## RhBi2 [P-1], r2SCAN structure, axes a < b < c
r2SCAN+SOC + Boltzmann transport with a constant mean free path results
remark: the same calculation in r2SCAN missed its lab check; without dispersion, so weakly bound layers or chains may lie too far apart; a component's sign depends on the scattering that is assumed
ordinary ⟨RH⟩ (295 K, B → 0, orientation average): 43.8 ×10⁻¹⁰ m³/C

## Mo(110) with 8.0 F per nm² on its terrace, etch step *MoO2F + *F → MoO2F2(g) (the Mo is an adatom, and takes F from the terrace), 1.12 nm² cell
r2SCAN+rVV10 results
remark: not checked against measurements
overall reaction energy to the desorbed products: 4.24 eV
reaction energy with the adsorbed products as the final state: 0.62 eV
energy change on desorption of the gaseous product: 3.61 eV
reaction energy with the product kept adsorbed in its lowest-energy geometry found: 0.28 eV
desorption energy of the gaseous product from its lowest adsorbed form found: 3.95 eV

## h-boron nitride [No. 194], Co_B, with the pure elements as reservoirs
HSE06 results
remark: a hybrid suits this metal reservoir poorly; not checked against measurements
formation energy (EF = Eg/2): 6.03 eV
favoured charge state with the Fermi energy at the middle of the band gap: -1 e
formation energy (charge +1, Fermi level at VBM): 5.04 eV
formation energy (charge 0, Fermi level at VBM): 6.17 eV
formation energy (charge -1, Fermi level at VBM): 8.79 eV
formation energy (charge -2, Fermi level at VBM): 14.29 eV

## wurtzite AlN with Sb on 16.7% of the cation sites, stress-free, one quasi-random Al40Sb8N48 cell
r2SCAN+rVV10 results
crystal density: 4.180 g/cm3
effective frequency of polar phonons polarized perpendicular to c: 460 1/cm
effective frequency of polar phonons polarised along c: 433 1/cm

## H-covered Al₀.₂₅Ga₀.₇₅N(0001) surface with (2×2) periodicity and N adatoms, reaction Mg(C5H5)2(g) + H* → MgC5H5* + C5H6(g) (exchange with a surface group; the molecule's C atom bonds to the surface group's H atom, and the rest of the molecule stays on the surface) at a surface N adatom, 1.04 nm² cell
r2SCAN+rVV10 results
remark: not checked against measurements; one random arrangement of the alloy
reaction energy ΔE, separated reactants → separated products: 0.69 eV
product-complex energy relative to the separated reactants (products adsorbed, not yet desorbed): 0.00 eV
ΔE_des of the gaseous product: 0.69 eV

## gas-phase ion-pair formation e⁻ + TeH(OEt) → TeH⁻ + OEt⁺ (rearranged) + e⁻
r2SCAN-D4//ωB97X-D3(BJ) results
remark: not checked against measurements
thermochemical threshold at 0 K: 6.27 eV

## gaseous ZnFCl⁻, doublet, anion of: chlorofluorozinc
ωB97X-D3(BJ) results
Zn–F interatomic distance: 1.873 Å
Zn–Cl interatomic distance: 2.291 Å
∠Cl–Zn–F: 118 °

## an isolated pair of neutral Be and Ru atoms, lowest electronic state found, classical scattering by the repulsive part of the potential, Be striking Ru at rest, by laboratory energy
scalar-relativistic r2SCAN results
remark: not checked against measurements
nuclear stopping power per unit atomic number density at 109 eV: 35.0 eV Å²
nuclear stopping power per unit atomic number density at 327 eV: 58.3 eV Å²
nuclear stopping power per unit atomic number density at 1089 eV: 87.4 eV Å²
nuclear stopping power per unit atomic number density at 3268 eV: 109 eV Å²

## low-density amorphous structure of InGaZnO₄ at 4.75 grams per cubic centimetre, In atom (bonded to 5 O at 2.08 to 2.26 Å), defect-free, quenched sample 7
r2SCAN results
remark: such values missed their lab check, which had only other elements; a learned potential made the glass
indium-115 quadrupolar coupling C_Q: 216 MHz
quadrupolar asymmetry parameter ηQ: 0.73

## ZnO(0001) (wurtzite, hydroxylated, 5.6 bridging OH/nm²), C atom (in C6H18HfN3; bonded to 3 H and N; one of 6 alike) of the adsorbed product of the step O-H* + Hf(NMe2)4 → O-Hf(NMe2)3* + HNMe2, coverage 0.92 per nm²
r2SCAN ΔSCF on r2SCAN+rVV10 geometries results
remark: not checked against measurements; the slab has an unscreened polarization field; the product may have lower forms
core-level shift (CLS) of C 1s referenced to the C atom with 3 H and one N as nearest neighbors in an isolated Hf(NMe2)4 molecule: -1.94 eV
initial-state contribution to the C 1s core-level shift relative to C bonded to 3 H and N in gas-phase Hf(NMe2)4: -1.10 eV
screening contribution ΔE_scr to the C 1s XPS shift from C with 3 H and one N as nearest neighbours in Hf(NMe2)4 vapour: -0.84 eV

## 2H-tungsten disulphide, Fe_W
HSE06 results
shortest Fe–S bond length, q = -4: 2.40 Å
Fe off-site displacement, q = -4: 0.02 Å

## trigonal yttrium oxide fluoride, As_F
HSE06 results
remark: the host's gap may be too narrow
(+4/+2) level relative to the valence band maximum: 2.80 eV
(+4/+2) level's depth below the conduction band minimum: 3.83 eV
acceptor ionization energy (0/−1): 4.04 eV
(0/−1) level's depth below the conduction band minimum: 2.59 eV
(−1/−2) level relative to the valence band maximum: 4.33 eV
(−1/−2) level's depth below the conduction band minimum: 2.30 eV

## HfO₂(1̄11) (monoclinic, hydroxylated, 2.3 terminal OH nm⁻² + 2.3 bridging OH nm⁻²), F atom (in C2F3O2; bonded to C; one of 3 alike) of the adsorbed product of the step OH* + CF3COOH → O2CCF3* + H2O, coverage 0.76 per nm²
HSE06 ΔSCF on r2SCAN+rVV10 geometries results
remark: its lab check passed, but had no case like this; the product may have lower forms
BE(F 1s) relative to E_vac of the surface prior to adsorption (single-line experimental calibration): 693.52 eV

## gas-phase dissociative electron attachment e⁻ + Si(OH)(OtBu) → Si(OH) + OtBu⁻
B2GP-PLYP-D3(BJ)//ωB97X-D3(BJ) results
remark: not checked against measurements
thermochemical threshold at 0 K: 3.06 eV

## cubic Al1 Zr3 [No. 221]
r2SCAN+rVV10//rev-vdW-DF2 results
ΔfH at T = 298 K within the harmonic approximation: -0.324 eV/atom

## gallium(III) arsenide, H_As, in the growth that favours it most, with chemical potentials relative to the elements of -0.71 eV for H and -0.9 eV for As
r2SCAN with HSE06 band edges results
remark: not checked against measurements
formation energy (EF = Eg/2): 3.16 eV

## gas-phase DEA reaction NbOCl + e⁻ → NbCl + O⁻
CCSD(T)//ωB97X-D3(BJ) results
remark: not checked against measurements; some of this molecule's thresholds have a large triples correction
thermochemical threshold at 0 K: 6.28 eV

## 2H-phase MoSe₂ (P63/mmc) with 3.12% Nb-for-Mo substitution (dopant concentration 5.0×10²⁰ cm⁻³), bulk layered crystal, periodic array of neutral dopants, at the undoped r2SCAN+rVV10 lattice, no spin-orbit coupling
r2SCAN on r2SCAN+rVV10 geometries results
remark: not checked against measurements; the sampled k-points may miss some valleys
Fermi level position below the valence band maximum: 0.213 eV
depth of EF below the CB edge: 1.184 eV

## amorphous Ga-Zn-O with Ga:Zn = 2:1, O atom (bonded to 1 Ga and 2 Zn at 1.79 to 1.89 Å), defect-free, quenched sample 1
LAK on r2SCAN geometries results
remark: such values missed their lab check; a learned potential made the glass
¹⁷O quadrupole coupling C_Q (eQV_zz/h): 4.57 MHz

## intact Si–O bond close to the interface between amorphous SiO₂ and the amorphous InGaZnO₄ beneath it (model 2), 2.1 Å into the amorphous SiO2 from interface 1, total charge 0, reaction: Si-O + HF → Si-F + H-O
HISS results
remark: one path at one site in one model; may include a change elsewhere in the stack; not checked against measurements
forward reaction barrier: 1.98 eV
reverse energy barrier: 0.83 eV
energy of the final state relative to the initial state: 1.14 eV

## cubic tantalum metal [No. 229], Rh substituting for Ta at the (112) coherent twin boundary, after sliding sideways from the ideal structure
r2SCAN results
remark: not checked against measurements
E_seg at the site nearest the fault plane, negative for binding: 0.162 eV
ΔE_seg (most favorable site near the fault, negative = segregation favored): 0.124 eV

## single Ru adatom on one pseudomorphic layer of Cu grown on Rh(111)
RPBE results
remark: not checked against measurements; the adatom is metastable, as it's lower once it enters or rearranges the surface; it may sink or react before it hops; it's partly embedded in the top layer; functionals disagree on its spin; the added element's arrangement is assumed
minimum activation energy for surface diffusion by hopping: 0.114 eV
activation energy for adatom exchange with a surface atom: 0.029 eV

## gas-phase dissociation PH2(OSiMe3) → PH(OSiMe3) + H
PBE0-D3(BJ)//ωB97X-D3(BJ) results
remark: not checked against measurements
energy required to break the bond at T = 0 K: 3.10 eV

## gas-phase dissociative ionization e⁻ + PH(iPr) → PH + iPr⁺ + 2 e⁻
B2GP-PLYP-D3(BJ)//ωB97X-D3(BJ) results
remark: not checked against measurements
thermochemical threshold at 0 K: 9.93 eV